First-principles data

At the r²SCAN level, rock-salt ThN in Fm-3m shows an absolute reflectance anisotropy between polarizations at 633 nm of 0 points.